{"compound": "gas-phase dissociative ionization e⁻ + MoCl(PMe3)2 → MoCl(PMe3)⁺ + PMe3 + 2 e⁻", "method": "r2SCAN-D4//ωB97X-D3(BJ)", "remark": "not checked against measurements", "thermochemical threshold energy at 0 K [eV]": 7.36}
{"compound": "dissociative ionization of gaseous RuI2 into RuI + I⁺ + 2 e⁻ by electron impact", "method": "PBE0-D3(BJ)//ωB97X-D3(BJ)", "remark": "not checked against measurements; includes a large, rough spin-orbit shift", "thermochemical threshold energy at 0 K [eV]": 13.20}
{"compound": "gas-phase dissociative electron attachment e⁻ + Ta(NtBu)H → TaH + NtBu⁻", "method": "B2GP-PLYP-D3(BJ)//ωB97X-D3(BJ)", "remark": "not checked against measurements; a ground state's spin is unsure; lacks the spin-orbit correction", "thermochemical threshold energy at 0 K [eV]": 6.23}
{"compound": "dissociative ionization of gaseous RuO by electron impact to give Ru + O⁺ + 2 e⁻", "method": "r2SCAN-D4//ωB97X-D3(BJ)", "remark": "not checked against measurements; an atom's spin-orbit lowering may be too small", "thermochemical threshold energy at 0 K [eV]": 18.93}
{"compound": "gas-phase dissociative electron attachment e⁻ + Ru(acac)2(CO)2 → Ru(acac)2(CO)⁻ + CO", "system": "acac: acetylacetonato", "method": "B2GP-PLYP-D3(BJ)//ωB97X-D3(BJ)", "remark": "not checked against measurements", "thermochemical threshold energy at 0 K [eV]": 0.61}
{"compound": "the gas-phase dissociative electron attachment e⁻ + Pt(CO)3(NH3) → Pt(CO)2(NH3)⁻ (as loosely held pieces) + CO", "method": "r2SCAN-D4//ωB97X-D3(BJ)", "remark": "not checked against measurements", "thermochemical threshold energy at 0 K [eV]": 0.09}
{"compound": "reaction TiCl3(NH2)(g) + e⁻ → TiCl3⁺(g) + NH2⁻(g) + e⁻", "method": "B2GP-PLYP-D3(BJ)//ωB97X-D3(BJ)", "remark": "not checked against measurements", "thermochemical threshold energy at 0 K [eV]": 11.62}
{"compound": "gas-phase ion-pair formation e⁻ + CrO2Me2 → CrO2Me⁻ + CH3⁺ + e⁻", "method": "B2GP-PLYP-D3(BJ)//ωB97X-D3(BJ)", "remark": "not checked against measurements", "thermochemical threshold energy at 0 K [eV]": 10.54}